DFT results

ZnHg3S4 (space group #215)
functional: G0W0 from r2SCAN
calculated G0W0 band gap: 0.93 eV

Ir7Fe (space group #123)
functional: DFT (r2SCAN)
mean atomic volume: 14.0 Å³ per atom

Pt2B (space group #58)
functional: DFT (r2SCAN)
mean atomic volume: 13.1 Å³ per atom

Zn2SrAs2 (space group #164)
functional: r2SCAN+rVV10, without spin-orbit coupling, averaged at 300 K, over all directions
average hole effective mass: 0.33 mₑ

Al8Mn4Ca (space group #139)
functional: DFT (r2SCAN)
mean atomic volume: 16.0 Å³ per atom

AuPd (space group #166)
functional: DFT (r2SCAN)
rigidity modulus: 43 GPa
E-modulus: 120 GPa

(01-18) Ga2Nd2Sb surface (space group #166)
functional: DFT (r2SCAN)
specific surface energy: 1.06 J m⁻²

(110) Al2Cu2TeSe3 surface (space group #5)
functional: r2SCAN+rVV10
specific surface energy: 0.60 J m⁻²

Al8NiHf2 (space group #123)
functional: DFT (r2SCAN)
ρ_calc: 5.88 g/cm³
formation energy ΔE_cp relative to the most competing phases: 26 meV atom⁻¹
cohesive energy: 4.63 eV per atom
Fermi-level density of states: 0.37 per eV per atom

AlNb3C2 (space group #194), dilute Mg impurity
functional: DFT (r2SCAN)
solution enthalpy ΔH_sol of magnesium: 0.38 eV
dissolution energy of magnesium at saturation: 0.38 eV
volume change per Mg solute atom: 4.0 Å3

Mg6GaSn2 (space group P-62m)
functional: OFR2
E_f: -0.17 eV per atom

Cd2AsBr (space group #122)
functional: the study of doping limits (r2SCAN+rVV10, against HSE06's band edges)
n-type doping limit (E_CBM − E_F): -0.22 eV

wurtzite-stannite SnHgAg2Se4
functional: HSEsol
calculated E_g^dir: 0.38 eV
ρ_calc: 6.50 g/cm³
formation energy ΔE_cp relative to the most competing phases: -15 meV atom⁻¹
expt.: density 6.523 g/cm³ (orthorhombic, calculated from X-ray data)

NbZrSrBaO6 (space group #216)
functional: DFT (r2SCAN)
total magnetic moment per atom: 0.00 Bohr magnetons per atom

Mg3Te2Se (space group #9)
functional: the study of doping limits (r2SCAN, against HSE06's band edges)
n-type doping limit (E_CBM − E_F): -0.358 eV
p-type pinning energy relative to the VBM: 0.28 eV

CdCa3O4 (space group #65), start: HSE06
functional: G0W0 from HSE06
min. E_g^dir (G0W0, HSE06 start): 5.49 eV
smallest vertical gap relative to the band gap E_g, both from HSE06-based G₀W₀: 0.38 eV

monoclinic double perovskite TaDySr2O6, ion: O, by: vacancy, directions: 1
functional: a learned potential (on structures that it relaxed and DFT didn't)
diffusion barrier of oxygen vacancies along the easiest route, computed with a machine-learning force field (MLFF): 1.24 eV

CuPS (space group Pnma)
functional: DFT (r2SCAN)
E_f: -0.30 eV per atom

Ti6O (space group P-31m)
functional: DFT (r2SCAN)
E_f: -0.88 eV per atom

PdZnF6 (space group #148)
functional: DFT (r2SCAN)
total magnetic moment per atom: 0.00 Bohr magnetons per atom

(001) Fe2ThSi2 surface (space group #139)
functional: DFT (r2SCAN)
work function Φ: 2.74 eV

Sr24Hf6O35S (space group P1)
functional: DFT (r2SCAN)
E_f: -3.18 eV per atom

MoSBr (space group F-43m), (100) surface
functional: DFT (r2SCAN)
specific surface energy: 0.34 J m⁻²

(110) TaHf2N4 surface (space group #227)
functional: DFT (r2SCAN)
work function Φ: 3.91 eV

BaAu2SnS4 (space group C2221)
functional: DD-RSH-CAM with spin-orbit coupling
calculated energy band gap: 1.75 eV

silver titanate (Ag2TiO3) (space group #15), element: Ag
functional: r2SCAN, initial state alone
average Ag 3d5/2 binding energy in the initial-state approximation: 366.03 eV
site-to-site spread (max − min) of Ag 3d5/2 binding energies in the initial-state approximation: 0.74 eV

(10-11) InSc4N3 surface (space group #194)
functional: r2SCAN+rVV10
specific surface energy: 1.81 J m⁻²

Ag2BaGeS4 (space group #121)
functional: QSGW
minimum vertical gap E_g,dir in qsGW: 2.94 eV

Hf3SnO8 (space group P2)
functional: hybrid DFT (HSE06)
calculated energy band gap: 5.51 eV

NaPt4S8 (space group R-3m)
functional: r2SCAN+rVV10
E_f: -0.51 eV per atom

PrHgTl (space group P63/mmc)
functional: DFT (r2SCAN)
E_f: -0.52 eV per atom

wolframite-type magnesium molybdate, Mg-site Ni
functional: the study of a defect in HSE06 (in r2SCAN's lattice)
donor level below the CBM (HSE06): 3.40 eV
HSE06 defect acceptor level above the VBM: 3.86 eV